Computed values

Crystal	System	Functional	Remark	O 1s core-level binding energy shift relative to the O average in the defect-free film [eV]
amorphous InGaZnO4 of low density (5.53 g/cm³)	O atom (of a hydroxyl; neighbours In at 2.12 Å (which has 6 O), In at 2.23 Å (5 O), In at 2.58 Å (5 O); H at 0.978 Å; 0.98 Å from the defect) at interstitial H (charge -1; as a hydroxyl; nearest metals Ga at 2.4 Å, In at 2.6 Å, In at 2.7 Å, Ga at 2.7 Å and Ga at 2.9 Å)	HSE06 ΔSCF on r²SCAN geometries	a learned potential made the glass; metals trap two of the electrons, and in HSE06 such forms are almost never as stable as charge +1; without the cell's charged background, about 0.2 eV higher per unit of positive charge	0.59